Simulation summary

α-cristobalite SiO2(101) with 4.9 single silanols per nm², band of the symmetric C-H stretch of CH3 bonded to Al (4 modes per cell) at the reacting site after the step O-SiMe3* + Al2Me6 → O-Al2Me5* + SiMe4 (earlier: SiMe3(NMe2) binds at O-H and loses NMe2 as HNMe2), 1.6 nm² cell by r²SCAN+rVV10 (remark: such values missed their lab check in r2SCAN+rVV10; the product may have lower forms) -> intensity-weighted band center in the harmonic approximation 2985 cm-1, Morse-estimated fundamental ν_01 2856 cm-1, ω_harm (D in place of H) 2145 cm-1